First-principles data

Crystal; Symmetry; Case; Functional; Remark; Surface energy per unit area [J m-2]
lanthanum orthoferrite; #167; (11-20) surface, t_film = 8.2 Å; DFT (r2SCAN); doubtful: it includes the strain energy of another functional's geometry; 0.9
Sr2MgRhO6; #87; (100) surface, t_film = 8.3 Å; DFT-PBEsol; "not the ground state; doubtful"; 1.2
Ca2SiO4; C2/c; (001) surface, 11.9 Å film; SevenNet-l3i5 (machine-learned potential); -; 0.7
SrAg2GaSn; #44; (010) surface, t_film = 4.5 Å; PET-OMAD-S (machine-learned potential); -; 0.8
Hf2Zr7; #189; (10-10) surface, t_film = 22.4 Å; SCAN+rVV10; doubtful: it includes the strain energy of another functional's geometry; 2.0
In4AlSb5; I-4m2; (100) surface, 9.1 Å film; PET-OMat-S (machine-learned potential); -; 0.4
Pb4SnS4Te; #160; (11-20) surface, t_film = 6.3 Å; rSCAN; doubtful: it includes the strain energy of another functional's geometry; 0.4
Y6Rh5Ga; #71; (001) surface, t_film = 7.2 Å; vdW-DF-C09; doubtful: it includes the strain energy of another functional's geometry; 1.7
LiLuTe2; #166; (11-20) surface, t_film = 10.5 Å; r2SCAN+SOC; doubtful: it includes the strain energy of another functional's geometry; 0.7
PbF3; #225; (001) surface, t_film = 4.5 Å; DFT (LDA); doubtful: it includes the strain energy of another functional's geometry; 0.3
Hf2TaNi; #123; (110) surface, t_film = 13.2 Å; r2SCAN+rVV10; -; 2.3
RhPt3Sb8; #148; (0001) surface, t_film = 11.1 Å; SOGGA; -; 1.2
SrAuAs; #194; (11-20) surface, t_film = 8.9 Å; DFT (LDA); doubtful: it includes the strain energy of another functional's geometry; 1.0
MgHf4Zn; #123; (110) surface, t_film = 8.9 Å; DFT-PBEsol; -; 1.9
RuCu2Al6; P-3m1; (0001) surface, 10.2 Å film; optB88-vdW; doubtful: it includes the strain energy of another functional's geometry; 1.4
PdAg; #187; (11-20) surface, t_film = 7.0 Å; DFT (r2SCAN); -; 1.4
Fr2Na3Br5; #12; (010) surface, t_film = 9.3 Å; hybrid DFT (HSE06); -; 0.2
Sr2ZnAl3; #8; (010) surface, t_film = 11.7 Å; PET-OMat-S (machine-learned potential); -; 0.7
Mo4InGeC2; P-6m2; (11-20) surface, 6.2 Å film; PET-OMat-S (machine-learned potential); -; 2.0
TiCoGa2; #63; (001) surface, t_film = 9.2 Å; MACE-MPA-0 (machine-learned potential); -; 1.7
Mn4GaAl5; C2/m; (100) surface, 5.9 Å film; r2SCAN+rVV10; doubtful: it includes the strain energy of another functional's geometry; 1.8
VNi3; #59; (100) surface, t_film = 8.1 Å; DFT (r2SCAN); -; 2.5
rubidium nickel tribromide; #194; (10-10) surface, t_film = 6.3 Å; HISS; "not the ground state; doubtful: it includes the strain energy of another functional's geometry"; 0.1
Pt2CuIn4; #166; (10-11) surface, t_film = 11.0 Å; DFT (LDA); doubtful: it includes the strain energy of another functional's geometry; 0.9